First-principles data

According to HSE06, h-BN with C substitutions at B sites (0,-1), (0,0), (2,1) and N sites (0,-1), (0,1), (1,0) under an applied strain of (+1%, +1%) has a Huang-Rhys factor S of 3.31, a linear Stark shift dipole moment of 16.9 D and a triplet excitation energy of 1.31 eV.